crystal	space group	method	remark	result
Fe2 La2 O5 S2	C2/m	r2SCAN	-	electrons per atom (filled shells, La 5d) 1.3; band centre from the valence band top (filled shells, La 5d) -2.97 eV; electrons per atom (filled shells, La 4f) 0.2; band centre from the valence band top (filled shells, La 4f) -1.89 eV; electrons per atom (filled shells, Fe 3d) 5.8; band centre from the valence band top (filled shells, Fe 3d) -3.44 eV
Au3In	I4/mmm	r2SCAN	metallic, and in good metals electrons carry most of the heat	electronic thermal conductivity by Wiedemann Franz at 300 K 61 W/(m K); bulk over shear modulus 7.12; longitudinal sound speed 3.09 km/s; transverse sound speed 1.06 km/s; mean sound speed 1.21 km/s; Debye temperature 136 K; minimum lattice thermal conductivity 0.42 W/(m K)
Nb1 Pt1 Rh1 Ta1	Pmmm	r2SCAN	-	reflectance (450 nm) 57 %; reflectance (550 nm) 62 %; reflectance (633 nm) 61 %; reflectance (650 nm) 60 %
Al1 Ba8 In2	Immm	r2SCAN	-	magnetisation 0.028 T; spin polarisation at Fermi level 22 %
Co1 Fe1	Fd-3m	r2SCAN	-	reflectance (450 nm) 54 %; reflectance (550 nm) 59 %; reflectance (633 nm) 61 %; reflectance (650 nm) 60 %
Au7 Ba1 Pt5	Imm2	r2SCAN	-	mean interband ε2 from 800 to 2500 nm 41
Rb2 S4 Zn3	Ibam	r2SCAN	-	gap slope with pressure 106 meV/GPa; theoretical gap slope with log volume -3.42 eV; theoretical least direct gap slope with log volume -3.42 eV; hydrostatic bulk modulus 32.4 GPa
AgPt2Te3	P-3m1	HSE06	-	theoretical band gap 0.0 eV
Zr5Bi3P	P63/mcm	r2SCAN	-	plasma frequency 2.58 eV; rms Fermi velocity 2.68 ×10⁵ m/s; resistivity times mean free path 22.2 ×10⁻¹⁶ Ω m²; lowest plasma frequency 2.15 eV; highest plasma frequency 3.27 eV; resistivity times mean free path along best axis 14.2 ×10⁻¹⁶ Ω m²
Ag6 O7 Si2	P2/c	r2SCAN	-	distance to the next valence band 0.00 eV
Cl14 Fe1 Hg1	C2	r2SCAN+rVV10	-	electron density of states mass 7.0 m_e; effective density of conduction states at 300 K 4.6e+20 per cm³; distance to the next conduction band of its spin 0.91 eV; hole mass 3.4 m_e; hole density of states mass 4.2 m_e; effective density of valence states at 300 K 2.1e+20 per cm³
Br4 F2 In2 Np1	C2/m	r2SCAN+rVV10	-	electron density of states mass 12 m_e; effective density of conduction states at 300 K 1e+21 per cm³; distance to the next conduction band of its spin 0.00 eV; distance to the conduction bottom of the other spin 0.46 eV; hole mass 1.4 m_e; hole density of states mass 1.4 m_e